DFT results

According to r2SCAN+rVV10//rev-vdW-DF2, the reaction AlHCl2* → AlHCl* + Cl* on Al/Cu-terminated η2-CuAl(001) (axes b < c < a) (remark: the same calculation in rev-vdW-DF2 missed its lab check) has an activation barrier relative to the adsorbed reactant of 0.55 eV and an ETS − E(gas-phase reactant) of -1.68 eV.
According to r2SCAN+rVV10, the reaction O-TaCl4* + H2O → O-TaCl3(OH)* + HCl (co-reactant's ligand exchange; following O-H* + TaCl5 → O-TaCl4* + HCl; the grafted Ta is bonded to one O and two OH of the surface) on α-Al2O3(0001) hydroxylated to 15.3 bridging OH/nm² (1.37 nm² supercell) has a highest occupied orbital energy E_HOMO of the reacted slab (vacuum level at zero, any gaseous product desorbed) of -7.02 eV, a position of the reacted slab's lowest empty electronic state relative to E_vac after release of any product gas of -3.35 eV and a change in outward dipole moment per cell from the pre-reaction to the post-reaction surface (any gaseous product removed) of 0.14 e Å.
At the optB86b-vdW on r2SCAN geometries level, La diffusion via vacancies in nickel disilicide (space group No. 225) (Si-site substitutional–vacancy pair, vacancy also on the Si site) (remark: the same calculation in r2SCAN missed its lab check; an upper bound) shows an activation energy of diffusion at a fixed vacancy concentration of -0.95 eV.
At the ωB97M-V/SMD//B3LYP-D4 level, the aqueous cleavage of the W-O bond of WO2(OH)-OWO2OH (a cluster model of WO3) by water (helped by NH3) (3 further explicit waters, etchant at 1 mol/L, hydrolysis) (remark: this method missed its lab check; the vibrations don't confirm a saddle; the metal has fewer neighbors than in many solids, so may react far more easily than its film; the metal may hold too few waters; ωB97M-V's barriers on metals are below measured ones; forms with a further bridge, which can be much lower, were left out) shows a Gibbs free energy barrier at 25 °C (largest rise from the reactants or any preceding minimum) of 44.1 kJ mol⁻¹ and a log10 of the Eyring rate constant per bond (s⁻¹) at 25 °C and 1 M etchant of 5.1.